formula, space group, method, calculated E_gap [eV]
monoclinic ScGe2SbSeS4, "Cm, #8", DFT-PBEsol, 0.8
orthorhombic ordered ZrNb0.5Ta0.5N2, "Pmm2, #25", hybrid DFT (HSE06), 0.0